Simulation summary

At the HSE06 level, the yttrium–nitrogen complex (Y<sub>Al</sub>–N<sub>i</sub>) in 2H-aluminum nitride (charge 0, spin 1/2, about Cs symmetry, nucleus: Al with 4 N at 1.85 to 1.90 Å, 4.41 Å from the atom with the most spin, mean of 2 alike) (remark: the isotropic part lacks core polarization) shows an isotropic ²⁷Al hyperfine coupling a of 2.52 MHz and an axial ²⁷Al hyperfine coupling b (A∥ = a + 2b) of 0.49 MHz.
At the PBEsol on HSE06 geometries level, the gallium–zirconium complex (Ga<sub>Al</sub>–Zr<sub>Al</sub>) in alpha-alumina in R-3c (charge 0, spin 1/2, about C1 symmetry, nucleus: Al with 6 O at 1.84 to 2.01 Å, 3.5 Å from the atom with the most spin) (remark: this charge is never the stable one; the isotropic part lacks core polarization) shows an isotropic ²⁷Al hyperfine coupling a of 27.1 MHz and an axial ²⁷Al hyperfine coupling b (A∥ = a + 2b) of 1.48 MHz.